Simulation summary

Compound & Symmetry & System & Method & Remark & Result \\
\hline
Ca₃Cu₂O₄Br₂ & I4/mmm, No. 139 & Cl-for-Br substitution, 10% Cl & DFT-LDA & - & density of states within about 0.4 eV of the Fermi level 0.145 states/eV per atom \\
NbGe2 & P6422 & (0001) surface, 11.3 Å film & r2SCAN+SOC & - & density of states within about 0.2 eV of the Fermi level 0.676 states/eV per atom \\
Mg₂Pt₄Pd₂B & - & (101)-cut slab, about 9 Å thick ({111} on the underlying cubic axes) & DFT (PBEsol) & - & work function 5.10 eV \\
YRh₂Zn₂ & P4/mbm, No. 127 & - & rev-vdW-DF2 & doubtful: it includes the strain energy of another functional's geometry & energy of formation -0.55 eV/atom \\
Ni₂AgCu₅ & Pmm2, No. 25 & - & DFT (PBEsol) & without LO-TO splitting & top optical phonon 267 cm-1 \\
TiIrP & Pnma, No. 62 & neutral antisite Ti on the Ir sublattice, 24-atom cell, from the pure elements & r2SCAN meta-GGA & - & defect formation energy 0.40 eV \\
Rb₂MgMnF₆ & P4/mmm, No. 123 & Ag-for-Mg substitution, 1 in 4 & r2SCAN meta-GGA & not the ground state & lattice constant a 5.922 Å; lattice constant c 4.172 Å; mean distance from the doped site to its 6 nearest neighbours 2.323 Å; change in volume per atom 2.700 % \\
wolframite-type GaTaO₄ & - & - & r2SCAN+D3(BJ) & - & static permittivity 20.8 \\